Crystal; Space group; System; Functional; Remark; Result
hexagonal GaN (P63mc) with Be substituting for 6.25% of the Ga atoms (2.7×10²¹ cm⁻³); -; periodic charge-neutral doping, pristine r2SCAN lattice constants, SOC not included; LAK on r2SCAN geometries; the same calculation in HSE06 missed its lab check; computed dopant-induced band-gap change ΔEg between host-derived band edges 0.022 eV
normal-density amorphous SiO₂ generated by bond switching; -; one CO2 molecule, at one cell's bottleneck, in a ring of 8 Si and 8 O atoms, centred 2.42 Å from the nearest atom of the undisturbed glass, closest contact O to O 2.63 Å, at the transition state; r2SCAN+rVV10; the glass is a bond-switching model; "guest harm. vib. freq. (7th highest, glass fixed) 140 1/cm; guest harm. vib. freq. (8th highest, glass fixed) 70 1/cm"
amorphous indium gallium zinc oxide with an atomic ratio of In:Ga:Zn = 1:3:2; -; "O atom (bonded to 2 Ga and 1 Zn; 2.60 Å from the defect) at an O vacancy holding two H (charge 0; as two H on metals; the missing O was bonded to 1 In, 1 Ga and 2 Zn; nearest metals Zn at 1.7 Å, Ga at 1.9 Å, Zn at 2.3 Å, In at 2.4 Å and Zn at 3.5 Å)"; LAK on r2SCAN geometries; "such values missed their lab check; a learned potential made the glass"; ¹⁷O quadrupole coupling C_Q (eQV_zz/h) 4.63 MHz
monoclinic O₂Zr; -; substitutional iridium on the zirconium site; HSE06; -; "closest iridium–oxygen distance, charge state 0 1.95 Å; Ir displacement from the ideal lattice site, charge state 0 0.24 Å; closest iridium–oxygen distance, charge state -1 2.00 Å; Ir displacement from the ideal lattice site, charge state -1 0.31 Å; closest iridium–oxygen distance, charge state -3 1.99 Å; Ir displacement from the ideal lattice site, charge state -3 0.95 Å"
clean (111) surface of copper; -; "tricarbonyl(2,3-dimethylbutadiene)ruthenium adsorbed on a full inhibitor layer of acetylacetone (enol) (bound by Hacac → C5H7O2* + ½ H2; 2.7 per nm²), supercell area of 1.48 nm²"; r2SCAN+rVV10; the inhibitors move aside, over an unknown barrier; "nearest molecule-to-inhibitor H-H distance 2.17 Å; vertical position of the precursor's Ru atom relative to the topmost non-hydrogen atom of the unperturbed layer, positive above 3.2 Å; net molecular charge in the adsorbed state (Bader partitioning) -0.01 e"
adsorbed NH₂ on 4H-SiC(0001):OH with every surface Si site bearing one OH; -; associative (non-dissociative) adsorption at 1.02 nm⁻²; r2SCAN+rVV10; an idealized termination; "d_min(H···N) for O-H···N hydrogen bonds donated by the surface 1.67 Å; maximum adsorption-induced N–H bond length change -0.005 Å"
amorphous Al2O3 on ZnO(11-20); -; "Al atom (bonded to 5 O at 1.80 to 2.03 Å; 1.0 Å into the amorphous Al2O3 from the interface) in a stack"; PBEsol ΔSCF on HSE06 geometries; "atoms' shifts narrowly missed their lab check; one small model of the interface; the frozen core made Al's shifts 12% off in test molecules"; "Al 2p chemical shift from the average binding energy in the bulk-like region of the amorphous Al₂O₃ -0.30 eV; initial-state contribution to the Al 2p core-level shift relative to the mean line inside the amorphous Al₂O₃ -0.12 eV; final-state screening component of the Al 2p XPS shift from the mean line in the bulk-like region of the amorphous Al₂O₃ -0.18 eV"
gaseous SiHI; -; name: iodosilylene; binary-encounter-Bethe (BEB) theory on Hartree-Fock orbitals with an ωB97M-V threshold; not checked against measurements; "total electron ionization cross section at 10 eV 0.267 Å²; total electron ionization cross section at 12 eV 1.29 Å²; total electron ionization cross section at 15 eV 3.24 Å²; total electron ionization cross section at 20 eV 5.70 Å²; total electron ionization cross section at 30 eV 8.37 Å²; total electron ionization cross section at 50 eV 9.64 Å²"
a-InGaZnO₄ (cooling rate 3 K/ps); -; O atom (neighbours Ga at 1.98 Å (which has 5 O), In at 2.16 Å (4 O), In at 2.22 Å (6 O), In at 2.32 Å (6 O)), quenched structure 2 without defects, reorganized into a lower-energy form, spectrum broadened by 1 eV, energy scale aligned using the measured ZnO peak; r2SCAN with half a core hole; "not checked against measurements; a learned potential made the glass"; "maximum cross-section σ_max of the 1st of 2 O K-edge absorption peaks 0.85 Mb; σ_abs at O K-edge peak 2 of 2 1.30 Mb"
isolated neutral Ne–Kr atom pair; -; for the lowest state found, signed by the polarity of the krypton end; scalar-relativistic r2SCAN; -; "dipole moment μ at an interatomic distance of 0.15 Å 0.54 D; dipole moment μ at an interatomic distance of 0.2 Å 0.26 D; dipole moment μ at an interatomic distance of 0.25 Å -0.55 D; dipole moment μ at an interatomic distance of 0.3 Å -0.09 D; dipole moment μ at an interatomic distance of 0.35 Å 1.85 D; dipole moment μ at an interatomic distance of 0.4 Å 2.31 D"
bare W(110); -; "reaction Mo(cht)(CO)3 → C10H7MoO3* + H* (by C-H scission; Mo(cht)(CO)3 = tricarbonyl(cycloheptatriene)molybdenum) at a full inhibitor layer of 3-hexyne (bound by hexyne → C6H9* + ½ H2; 3.4 per nm²), 1.48 nm² cell"; optB88-vdW//r2SCAN+rVV10; not checked against measurements; reaction energy before product desorption, relative to the separated reactants 2.02 eV
amorphous InZnO_x (In/Zn = 5/1); -; "O atom (neighbours Zn at 2.03 Å (which has 4 O), In at 2.15 Å (5 O), In at 2.28 Å (5 O), In at 2.32 Å (5 O); 2.6 Å from the defect) at an O vacancy (charge +2; the missing O was bonded to 4 In and 1 Zn; nearest metals Zn at 2.2 Å, In at 2.5 Å, In at 2.6 Å, In at 2.7 Å and In at 2.8 Å)"; LAK ΔSCF on r2SCAN geometries; "not checked against measurements; a learned potential made the glass; without the cell's charged background, about 0.2 eV higher per unit of positive charge"; ΔBE(O 1s) relative to the O mean in the defect-free film 0.36 eV
gas-phase reaction Ir(MeCp)(chd) → Ir(cyclo[CH2CHCHCHCHCH])(MeCp) + H; -; chd: 1,3-cyclohexadiene; a collision-limit estimate on CCSD(T)//PBE0-D3(BJ) with Lindemann falloff; not checked against measurements; log10 of the upper-bound first-order rate constant (s⁻¹) at 300 °C under 100 Pa of N₂ -17.2
isolated neutral Be–Br atom pair; -; head-on approach along the lowest potential curve found, at the stated c.m. energy; scalar-relativistic ωB97M-V; not checked against measurements; "apsis of the collision at 1 eV 1.451 Å; apsis of the collision at 3 eV 1.382 Å; apsis of the collision at 10 eV 1.232 Å; apsis of the collision at 30 eV 1.023 Å; apsis of the collision at 100 eV 0.740 Å; apsis of the collision at 300 eV 0.520 Å"
missing oxygen atom in amorphous In-Ga-Zn oxide with In, Ga and Zn in the atomic ratio 3:1:1; -; model 6 (168 atoms/cell); DD-PBE0 + transition-state theory with r2SCAN prefactors; "a learned potential made the glass; not checked against measurements"; "Arrhenius activation energy of the defect diffusivity (q = +2, 100–400 °C) 1.80 eV; log10 of the Arrhenius prefactor of the diffusivity in cm²/s for charge +2 between 100 and 400 °C 0.7"
HfO2; Pca21; S on O's site, on the 4a site with 3 Hf + 1 O neighbours at a mean 2.21 Å; HSE06; this charge state isn't settled; "closest sulfur–hafnium distance, charge state -2 2.40 Å; S displacement from the ideal lattice site, charge state -2 0.36 Å; closest sulfur–hafnium distance, charge state -4 2.39 Å; S displacement from the ideal lattice site, charge state -4 0.40 Å"